With r2SCAN+U, we obtain for RbCo5Ti5F36 [P-1] an average volume per atom of 20 Å³ per atom.
Calculations on CoRhGe [Pnma] with r2SCAN yield an average volume per atom of 13 Å³ per atom.